DFT results

Task: estimate the optB88-vdW//r2SCAN+rVV10 result for bis(cyclopentadienyl)cobalt adsorbed on a full inhibitor layer of (dimethylamino)trimethylsilane (bound by SiMe3(NMe2) + H* → SiC3H9* + C2H7N; 2.8 per nm²), less one molecule per cell, on amorphous SiO2 with 4.1 OH per nm² (1.45 nm² cell) (remark: not checked against measurements; one patch of a glass that a learned potential made; the slab has a lower form).
Answer: ΔE_ads for the molecularly adsorbed state (negative = stable) -0.94 eV

Task: estimate the optB88-vdW//r2SCAN+rVV10 result for bis(ethylcyclopentadienyl)ruthenium adsorbed on a full inhibitor layer of 3-hexyne (bound by hexyne → C6H9* + ½ H2; 3.4 per nm²) on bare Co(0001) (1.47 nm² cell) (remark: not checked against measurements).
Answer: ΔE_ads for the molecularly adsorbed state (negative = stable) -0.90 eV

Task: estimate the r2SCAN+rVV10 result for tricarbonyl(1,3-cyclohexadiene)ruthenium adsorbed on bare W(110) slab (lateral cell area: 1.13 nm²).
Answer: ΔE_ads for the molecularly adsorbed state (negative = stable) -5.76 eV

Task: estimate the rev-vdW-DF2//r2SCAN+rVV10 result for tetrakis(dimethylamido)hafnium adsorbed on a full inhibitor layer of butanethiol (bound by BuSH → C4H9S* + H*; 5.1 per nm²) on clean C54-TiSi2(001) (lateral cell area: 1.57 nm²) (remark: not checked against measurements; the slab has a lower form).
Answer: ΔE_ads for the molecularly adsorbed state (negative = stable) -0.47 eV

Task: estimate the ωB97M-V//r2SCAN+rVV10 result for H2O adsorbed on a full inhibitor layer of trimethoxy(propyl)silane (bound by Si(nPr)(OMe)3 + H* → SiC5H13O2* + CH4O; 2.0 per nm²) on amorphous TiO2 with 4.1 OH per nm² (1.46 nm² cell) (remark: r2SCAN+rVV10 missed its lab check on layers' densities and losses; one patch of a glass that a learned potential made; the reference surface relaxed to a lower form).
Answer: ΔE_ads for the molecularly adsorbed state (negative = stable) -0.89 eV

Q: What does r2SCAN+rVV10 give for MoCl5 adsorbed on a full inhibitor layer of pyridine (bound by pyridine → C5H4N* + ½ H2; 4.7 per nm²), less one molecule per cell, on bare Cu(111) slab (lateral cell area: 1.48 nm²) (remark: not checked against measurements)?
A: The ΔE_ads for the molecularly adsorbed state (negative = stable) is -3.61 eV.

Q: What does rev-vdW-DF2//r2SCAN+rVV10 give for bis(cyclopentadienyl)dihydridomolybdenum adsorbed on a-MoO3 with 4.1 OH/nm² (Mo native oxide model) (lateral cell area: 1.46 nm²) (remark: not checked against measurements; one patch of a glass that a learned potential made)?
A: The ΔE_ads for the molecularly adsorbed state (negative = stable) is -1.67 eV.

Q: What does rev-vdW-DF2//r2SCAN+rVV10 give for (2,4-dimethylpentadienyl)(ethylcyclopentadienyl)ruthenium adsorbed on a full inhibitor layer of butanal (bound by butanal → C4H7O* + ½ H2; 3.8 per nm²), less one molecule per cell, on bare Ru(0001) slab (lateral cell area: 1.57 nm²) (remark: not checked against measurements)?
A: The ΔE_ads for the molecularly adsorbed state (negative = stable) is -0.61 eV.